DFT results

Calculations on SrBi2 (space group P21/m) with r²SCAN+rVV10 yield a volume of 34 Å³/atom.